Computed values

short-circuited capacitor of tetragonal P4mm KNbO3(001) with VN(001) electrodes, 16 cation planes thick, ending in NbO2 below and KO above, rock-salt VN strained to fit the film, started as one domain, polarized away from the top interface, planes counted from the interface that the polarization points away from by r2SCAN+rVV10 (remark: not checked against measurements) -> cation–anion polar displacement along the film normal in cation plane 7 0.11 Å, cation–anion polar displacement along the film normal in cation plane 8 0.16 Å, cation–anion polar displacement along the film normal in cation plane 9 0.10 Å, cation–anion polar displacement along the film normal in cation plane 10 0.15 Å, cation–anion polar displacement along the film normal in cation plane 11 0.09 Å, cation–anion polar displacement along the film normal in cation plane 12 0.13 Å
hafnon (hafnium(IV) silicate), N interstitial defect by r2SCAN with HSE06 band edges (remark: a lower state may be missing; an unsure finite-size correction; the carriers may be the host's own; a charge may not be stable; the host's gap may be too narrow) -> ε(4+/3+) − E_v 0.45 eV, E_c − ε(4+/3+) 6.80 eV
a-In-Zn-O (cation ratio In:Zn = 5:1), In atom (bonded to 6 O at 2.11 to 2.38 Å), defect-free, quenched sample 5 by HSE06 on r2SCAN geometries (remark: such values missed their lab check, which had only other elements; a learned potential made the glass) -> C_Q (e²qQ/h) of ¹¹⁵In 168 MHz
monoclinic ZrO2 [P21/c], Mg on Zr's site next to interstitial H, charge 0, spin 1/2, about C1 symmetry, nucleus: Mg with 6 O at 2.05 to 2.35 Å and 1 H at 2.12 Å, part of the defect, 2.56 Å from the atom with the most spin by DFT-HSE06 (remark: this charge is never the stable one; the isotropic part lacks core polarization) -> ²⁵Mg isotropic hyperfine coupling constant 1.97 MHz, axial component b of the ²⁵Mg hyperfine tensor (A_∥ = A_iso + 2b) -0.25 MHz
bare MgO(100), O atom (in C5HF6O2; bonded to C, and to Mg of the surface; accepting an H bond from O; one of 2 alike) of reacted hexafluoroacetylacetone (enol) (split into C5HF6O2 (on Mg) and H (on O)), coverage 0.71 per nm² by PBEsol ΔSCF on r2SCAN+rVV10 geometries (remark: its lab check passed, but had no case like this; other products may be lower; less sure, as electrons probably drifted into a level that the hole pulls down) -> binding energy E_b of the oxygen 1s level with respect to the vacuum level of the surface without adsorbates (calibrated to one measured line) 536.42 eV, O 1s CLS relative to the substrate component 2.38 eV
cubic boron monoarsenide, As-site I by DFT-HSE06 -> emission linewidth at 300 K for hole capture by the +1 charge state 0.32 eV
Si–O bond cleavage in Si(OH)2F-OSiH3 (a cluster model of SiO2) by H3PO4 in aqueous solution, no further explicit waters, etchant at 1 mol/L, associative path by PBE0-D3(BJ)/SMD//B3LYP-D4 (remark: this method missed its lab check) -> Gibbs energy change ΔG for forming the prereaction complex from the separated reactants at 25 °C 7.7 kJ mol⁻¹, Gibbs energy of activation Δ‡G for TS1 measured from the isolated reactants (formation of the Si-O bond, 25 °C) 38.9 kJ mol⁻¹, Gibbs energy change from the separated reactants to the first intermediate (adduct) at 25 °C 32.3 kJ mol⁻¹, TS2 free energy referenced to the free reactants (H-transfer step, T = 25 °C) 56.4 kJ mol⁻¹, ΔG of the second intermediate vs. separated reactants (adduct, 25 °C) 54.7 kJ mol⁻¹, G(TS3, Si-O breaking) − ΣG(isolated reactants) at 25 °C 56.2 kJ mol⁻¹
amorphous In-Ga-Zn-O (In:Ga:Zn = 2:3:1), In atom (neighbours O at 2.04, 2.07, 2.09, 2.09 and 2.32 Å; nearest metal Zn at 3.06 Å), defect-free, quenched sample 4 by HSE06 ΔSCF on r2SCAN geometries (remark: not checked against measurements; a learned potential made the glass) -> core-electron binding energy shift ΔCEBE of In 3d from the In mean in the defect-free film -0.26 eV
wurtzite GaN [P63mc], Pb on Ga's site, charge -1, no free-carrier scattering, 1e20 defects/cm³, averaged over directions by r2SCAN + T-matrix and Boltzmann transport (remark: this method missed its lab check on dopants that give free carriers; the defect's scattering is probably a little low) -> suppression of the phonon thermal conductivity at 300 K 69 %, increase in thermal resistivity at 300 K 9.2 m K/kW
elementary step (CH3)2NNH2* → CH3N(CH2)NH2* + H* on CH2CHCH2-covered Rh(111) with 3.0 preadsorbed CH2CHCH2 per nm², 1.01 nm² cell by rev-vdW-DF2 (remark: the barrier may be too high, as the path starts above the reactants' lowest state; the layer rearranges into a higher form than its reference, and a lower one may exist) -> carbon-hydrogen distance in the activated complex (bond being broken) 1.53 Å, ν‡ (magnitude of the imaginary frequency, fixed slab) 935 cm^-1, net Bader charge on the adsorbate in the activated complex 0.17 e, zero-point energy correction to the forward activation energy -0.19 eV
amorphous HfO2 on amorphous InGaZn4O7, interstitial H (charge +1; 1.8 Å into the amorphous HfO2 from the interface; nearest its centre are H at 0.0 Å, O at 1.0 Å and O at 1.7 Å) in a stack by PBEsol on HSE06 geometries (remark: atoms' shifts narrowly missed their lab check; one small model of the interface) -> change in initial-state Zn 2p binding energy caused by the defect at one atom 3.2 Å from its centre 0.17 eV, change in initial-state O 1s binding energy caused by the defect at one atom 3.2 Å from its centre 0.25 eV
added Rh atom in a-LaAlO3, charge +3, Fermi level at mid-gap, mean over cells' lowest sites by PBEsol on r2SCAN geometries (remark: not checked against measurements; a learned potential made the glass) -> E_sol (ref. bulk Rh) 3.45 eV, solution energy (atomic Rh reference) -3.22 eV
hexagonal La2O3 [P-3m1], Zr on La's site, charge 0, spin 1/2, about Cs symmetry, nucleus: La with 7 O at 2.37 to 2.95 Å, 3.57 Å from the atom with the most spin, mean of 2 alike by r2SCAN on HSE06 geometries (remark: hardly checked against measurements for such a metal; this charge is never the stable one; the isotropic part lacks core polarization) -> isotropic hyperfine constant a_iso of ¹³⁹La -7.56 MHz, axial component T of the ¹³⁹La A-tensor (A∥ = a_iso + 2T) 4.57 MHz
surface decomposition of CHNH2* to CNH2* + H* on the Al termination of NiAl(100) by r2SCAN+rVV10//rev-vdW-DF2 (remark: the same calculation in rev-vdW-DF2 missed its lab check) -> activation energy from the adsorbed reactant 1.49 eV
Si(CH3)(OH)2–OSiH3 + F⁻(aq) (Si–O cleavage, low-k OSG cluster model), 4 further explicit waters, etchant at 1 mol/L, associative path by LC-ωPBE-D3(BJ)/SMD//B3LYP-D4 (remark: this method missed its lab check) -> overall free-energy barrier ΔG‡ (25 °C, largest climb from the reactants or any earlier minimum) 70.8 kJ mol⁻¹, lg(k/s⁻¹) per bond from Eyring theory at 25 °C and c(etchant) = 1 mol/L 0.4
ordered Hf0.5Zr0.5O2 [Pc], pair made of Hf-site Si and O-site N, polar orthorhombic phase, Hf and Zr in alternate (001) planes, charge 0, spin 1/2, on the O site with 2 Hf and 1 Zr at a mean 2.11 Å, about C1 symmetry, nucleus: N with 1 Si at 1.83 Å, 1 Hf at 2.25 Å and 1 Zr at 2.32 Å, part of the defect and with the most spin by r2SCAN on HSE06 geometries (remark: this charge is never the stable one; in a test radical the isotropic part was over 25% off the all-electron value) -> a_iso(¹⁴N) 50.9 MHz, ¹⁴N anisotropic hyperfine constant b (A∥ = a + 2b) 38.5 MHz
exchange reaction MoHCl4(g) + AlH3(g) → MoH2Cl3(g) + AlH2Cl(g) by CCSD(T)//ωB97X-D3(BJ) (remark: not checked against measurements) -> 298 K reaction enthalpy -120.5 kJ mol⁻¹
amorphous Si3N4 surface bearing 4.3 F nm⁻² and 4.3 NH nm⁻², Ga atom (bonded to 3 C, and to N of the surface) of intact adsorbed GaMe3, coverage 0.86 per nm² by PBEsol ΔSCF on r2SCAN+rVV10 geometries (remark: its lab check passed, but had no case like this; one small patch, and a learned potential made the glass; the surface is metastable, as it has a lower form; its calibration, in a metal, may not carry over) -> binding energy E_b of the gallium 2p3/2 level with respect to the vacuum level of the surface without adsorbates (calibrated to one measured line) 1120.83 eV
Si vacancy defect near the (001) Si/Al2O3 interface, 3.0 Å into the Si from interface 2, the lower (001) face of Si against Al2O3, at a site bonded to 4 Si by HISS (remark: one site in one model; includes a wider rearrangement of the stack; a broken-symmetry spin state; the same calculation in HSE06 missed its lab check) -> effective Hubbard correlation energy U of the defect at charge -1 0.18 eV
diamond-cubic germanium [Fd-3m], substitutional Li impurity, charge -3, Li relaxed off the site, like an interstitial beside a vacancy by r2SCAN + T-matrix (remark: not checked against measurements; rough, as its electronic state depends on the k-points; rough, as an atom is too loosely held to be harmonic; sensitive to a small gap between the defect's levels) -> minimum resonant phonon-scattering frequency, sharp or broad, from the phase shifts δ(ω) 1.6 THz
tetragonal polymorph of ZrO2 (P42/nmc) with 3.12% of its cation sites taken by Ge and 3.12% by Ce, stress-free, one quasi-random Zr30GeCeO64 cell by r2SCAN+rVV10 (remark: not checked against measurements) -> direction-averaged optical permittivity 5.14
amorphous In-Ga-Zn-O (In:Ga:Zn = 4:1:1), O atom (bonded to 2 In and 1 Zn; 2.39 Å from the defect) at an O vacancy holding one H (charge -1; as H on metal; the missing O was bonded to 4 In; nearest metals In at 1.8 Å, In at 2.1 Å, In at 2.5 Å, In at 2.5 Å and Ga at 3.4 Å) by DFT-r2SCAN (remark: such values missed their lab check; a learned potential made the glass; it may ionize in a larger cell; metals trap two of the electrons, and in HSE06 such forms are almost never as stable as charge +1) -> ¹⁷O quadrupole coupling C_Q (eQV_zz/h) 5.58 MHz, quadrupole asymmetry parameter η 0.72
the aqueous cleavage of the W-O bond of WO2(OH)-OWO2OH (a cluster model of WO3) by HBr, 3 further explicit waters, etchant at 1 mol/L, its parts already together, a path on which the metal first binds the new group by r2SCAN-D4/SMD//B3LYP-D4 (remark: this method missed its lab check; the change with temperature is unreliable; the metal has fewer neighbors than in many solids, so may react far more easily than its film; the metal may hold too few waters; ωB97M-V's barriers on metals are below measured ones; forms with a further bridge, which can be much lower, were left out) -> common logarithm of the transition-state theory (TST) rate per bond per second with 1 molar pre-associated etchant at 80 °C 5.3
aluminium arsenide (AlAs) [F-43m], (111) facet, 19.7 Å slab, with a stepped cut in a cell of 8.03 × 8.03 Å at 60°, on one of the slab's two faces, for the Al atom 1.51 Å below the outermost atom by DFT-r2SCAN (remark: may depend on the slab's thickness) -> Bader charge 1.99 e, minimum Al-As distance 2.483 Å
amorphous In-Ga-Zn oxide (In:Ga:Zn = 1:3:6), O atom (neighbours Ga at 1.92 Å (which has 5 O), Zn at 1.97 Å (5 O), Zn at 1.98 Å (4 O), Zn at 2.08 Å (4 O)), defect-free, quenched sample 5, 1 eV broadening, energy scale calibrated to ZnO's measured peak by LAK with a full core hole on r2SCAN geometries (remark: such values missed their lab check; a learned potential made the glass) -> O K-edge XANES onset energy at σ = 0.25 Mb 532.37 eV, O K-edge XAS centroid (528–548 eV) 538.69 eV, energy position of peak 1 of 3 in the O K-edge X-ray absorption near-edge structure 534.3 eV, O K-edge absorption peak energy (2nd of 3 peaks) 538.2 eV, O K-edge XANES peak position (peak 3 of 3) 540.4 eV
Al(CH3)F2/Pt(111) by r2SCAN+rVV10//rev-vdW-DF2 (remark: the same calculation in rev-vdW-DF2 missed its lab check; a bond is so stretched that an adsorbate may be little more than its pieces) -> energy of adsorption (negative = exothermic) -2.20 eV, formation energy referenced to solid Al and gas-phase CH4, HF and H2 -4.22 eV
gaseous IrI, name: iridium monoiodide by G0W0@ωB97X-D3(BJ)//ωB97X-D3(BJ) (remark: not checked against measurements) -> negative of the energy of occupied level 1 relative to vacuum, counted from the highest, degenerate levels grouped 8.2 eV, negative of the energy of occupied level 2 relative to vacuum, counted from the highest, degenerate levels grouped 8.5 eV, negative of the energy of occupied level 3 relative to vacuum, counted from the highest, degenerate levels grouped 8.8 eV, negative of the energy of occupied level 4 relative to vacuum, counted from the highest, degenerate levels grouped 9.0 eV, negative of the energy of occupied level 5 relative to vacuum, counted from the highest, degenerate levels grouped 9.1 eV, negative of the energy of occupied level 6 relative to vacuum, counted from the highest, degenerate levels grouped 9.4 eV
dangling bond on an N atom bonded to two Si, near the Si3N4–Si(001) interface, 1.6 Å into the amorphous Si3N4 from interface 1, total charge 0, reaction: N-H → bare N + H in a nearby bond by HSE06 + transition-state theory with a kT/h prefactor (remark: one path at one site in one model; the bonds that change differ from those named; the products have a lower arrangement; not checked against measurements) -> log10(k_rev/s⁻¹) with zero-point energy correction at 125 °C 6.1, log10(k_rev/s⁻¹) with zero-point energy correction at 400 °C 9.1
a-Ga-Zn-O (cation ratio Ga:Zn = 1:5), Zn atom (bonded to 5 O; 2.78 Å from the defect) at interstitial H (charge +1; as a hydroxyl; nearest metals Zn at 2.4 Å, Zn at 2.5 Å, Zn at 2.6 Å, Zn at 2.8 Å and Zn at 2.8 Å) by DFT-r2SCAN (remark: not checked against measurements; a learned potential made the glass; without the cell's charged background, about 0.2 eV higher per unit of positive charge; with the core hole its sign may differ) -> Zn 1s binding energy shift without final-state effects, relative to the Zn average in the defect-free film -0.20 eV, defect-induced initial-state shift in the Zn 1s binding energy of the same atom 0.20 eV
nitrogen dangling bond with three Ga neighbours plus an added H atom, near the interface of Si3N4 grown on the polar faces of GaN, 1.1 Å into the GaN from interface 2, the N face, (000-1), of GaN against Si3N4 by DFT-r2SCAN (remark: one site in one model; shallow levels aren't counted; a lower structure may be missing) -> charge state with the lowest formation energy at every Fermi level in the GaN gap 0.00 e
reactant complex of the gas-phase oxidative addition Rh(C2H4)(acac) + PH3 → RhH(C2H4)(acac)(PH2), singlet; acac: acetylacetonate by ωB97X-D3(BJ) -> entropy difference ΔS vs. free reactants (298 K, 1 bar) -151.1 J/(mol K), sum of Hirshfeld charges on the atoms of the first reactant -0.15 e
W substituting for Si at the Σ9 (221)[1-10] symmetric tilt grain boundary in fluorite CoSi2, one solute atom per 1.27 nm² by DFT-r2SCAN (remark: not checked against measurements; the solute relaxes over 1 Å off that site) -> lowest segregation energy, referenced to a substitutional site in bulk CoSi2 (negative values favour segregation) -0.86 eV